rhombohedral PbB2ZrS6 in R-3, rhombohedral / r²SCAN / density: 3.833 g/cm³ / mean distance to the nearest neighbour: 2.006 Å / lattice constant a: 6.182 Å / lattice constant c: 20.12 Å / mean distance from S to its nearest neighbour: 1.816 Å